| formula | symmetry | method | remark | formation enthalpy [eV/atom] |
|---|---|---|---|---|
| CdPbSe₂ | P4/mmm, no. 123 | r²SCAN+rVV10 | doubtful: it includes the strain energy of another functional's geometry | -0.6 |
| ordered W₀.₅Mo₀.₅O₃ | P42₁2, no. 90 | PBE | doubtful: it includes the strain energy of another functional's geometry | -2.1 |